HSE06 predicts that Ba2InRh3Sn4 [P-4m2, no. 115] has a computed band gap of 0.00 eV.